BiZrCl6 (space group I4/m); r²SCAN+D4; E_f: -1.7 eV per atom
Ba2ScO3F (space group I4mm); r2SCAN meta-GGA; E_f: -3.5 eV per atom
Hg3SiF6 (space group R-3); optB86b-vdW; E_f: -2.1 eV per atom
AlGeF5 (space group P21); r2SCAN meta-GGA; E_f: -3.1 eV per atom
Pt2ZrIn (space group P63/mmc); r2SCAN meta-GGA; E_f: -1.0 eV per atom
In2Sn3I2 (space group P-4m2); r²SCAN+rVV10; E_f: -0.2 eV per atom
BaCd2Pb2 (space group I4/mmm); DFT (PBEsol); E_f: -0.3 eV per atom
In2Bi (space group Imma); r2SCAN meta-GGA; E_f: 0.0 eV per atom
Li3(N3)Br2 (space group C2/m); r2SCAN meta-GGA; E_f: -0.9 eV per atom
orthorhombic SiS2; r²SCAN+D3; E_f: -0.8 eV per atom; vs expt.: formation enthalpy -250.6 kJ/mol (298 K)
NaZrSe2 (space group R-3m); r2SCAN meta-GGA; E_f: -1.5 eV per atom
TlAsO3 (space group R-3); HSE06 hybrid DFT; E_f: -1.2 eV per atom
ZnGa2GeO6 (space group R3); r2SCAN meta-GGA; E_f: -1.9 eV per atom
LiTi3N4 (space group Pm-3m); r2SCAN meta-GGA; E_f: -1.7 eV per atom
BaTb2MgO5 (space group I4/mcm); r2SCAN meta-GGA; E_f: -3.4 eV per atom
IrOF4 (space group I4/m); r²SCAN+D4; E_f: -1.4 eV per atom